Calculated properties

Compound; Symmetry; Case; Functional; Remark; Result
HfCo6Ge6; P6/mmm; -0.8% biaxial strain in the (10-10) plane; r2SCAN; -; "lattice parameter c 7.618 Å; mass density 9.739 g/cm3; mean nearest-neighbor separation 2.411 Å; shortest Co–neighbor distance in the first coordination shell 2.386 Å; distance from Co to its farthest first-shell neighbor 2.601 Å; lattice strain Δd/d0 of the (10-10) planes 0.534 %"
GaBP2; P3m1; -0.8% biaxial strain in the (11-20) plane; SCAN; -; theoretical minimum direct band gap 0.764 eV
IrCo6Ti5; Cmmm, orthorhombic; -; SevenNet-l3i5 (machine-learned potential); -; lowest Γ-point phonon frequency excluding acoustic modes (imaginary reported as negative) 69.61 cm⁻¹
As2SO2; P1; P1 order with 67% unlike pairs; rev-vdW-DF2; doubtful: it relaxed to a cell whose proportions differ from the given one's by over 8%; energy relative to the ordered C2 structure -8.578 meV atom⁻¹
MgCd2SSe2; P3m1, trigonal; -; r2SCAN; -; conduction-band effective mass 0.22 m_e
Hf2CoNiSi2Ge2; P1, triclinic; ordered P1 structure with 50% unlike-atom pairs; HSE06; -; theoretical bandgap energy 0.00 eV
Cr2PdTe6; P-31m, trigonal; [11-20] axis strained uniaxially by +0.5%; rev-vdW-DF2; -; theoretical bandgap energy 0.00 eV
TiTaFeCo; F-43m, cubic; -; HSE06; doubtful: it includes the strain energy of another functional's geometry; formation energy -0.22 eV atom⁻¹
Mg5Pd4Ni; P4/mmm; -; MACE-MPA-0 (machine-learned potential); doubtful: it relaxed to a cell whose proportions differ from the given one's by over 8%; bulk modulus B0 87 GPa
Ba2TcO4; I4/mmm, tetragonal; -; SevenNet-l3i5 (machine-learned potential); -; formation energy -2.20 eV atom⁻¹
Y4Ag2InGa; R-3m; -; PET-OMat-S (machine-learned potential); -; bulk modulus B0 62 GPa
BaSnS3; Pm-3m, cubic; P = 12 GPa; SevenNet-0 (machine-learned potential); -; bulk modulus B0 115 GPa
Ca3Cr2O7; I4/mmm, tetragonal; -; PBEsol+SOC; not the ground state; theoretical bandgap energy 0.00 eV
LiCdI3; C2/m, monoclinic; [100] axis strained uniaxially by +1.6%; HSE06+D3; -; theoretical bandgap energy 3.65 eV
MoIr3Co2; P-6m2; -; PBEsol; -; volume per atom 13.2 Å³ per atom
Fe2Al; P-3m1, trigonal; -; PET-OMat-S (machine-learned potential); -; formation energy -0.24 eV atom⁻¹
Pt2In; P63/mmc, hexagonal; (0001) in-plane biaxial strain of +2%, no out-of-plane cell relaxation; PBEsol; -; "density of states N(E) averaged over approximately EF ± 0.2 eV 0.365 states/eV per atom; ΔE vs. the undeformed cell 19.56 meV atom⁻¹; ⟨σ∥⟩ (tension positive) 8.855 GPa"
SnPtSe4; C2/m, monoclinic; -; rev-vdW-DF2; -; formation energy -0.38 eV atom⁻¹
NbTiMoS6; P3m1; +1% biaxial strain in the (0001) plane; r²SCAN+rVV10; -; theoretical bandgap energy 0.00 eV
Na4K2I5Cl; C2/m, monoclinic; -; HSE06; -; conduction-band effective mass 0.32 m_e
Y2BiN2; I4/mmm, tetragonal; -; PBEsol; without LO-TO splitting; highest Γ-point phonon frequency 551 cm⁻¹
S; P3221, trigonal; P = 1 GPa; OFR2; -; harmonic average of the effective mass of holes over crystal directions 1.606 m_e
LaCoIn4; Cmcm; -; PBEsol; -; formation energy -0.37 eV atom⁻¹
Fe4IrCd5; P4/mmm, tetragonal; -; SevenNet-l3i5 (machine-learned potential); -; lowest Γ-point phonon frequency excluding acoustic modes (imaginary reported as negative) 52.62 cm⁻¹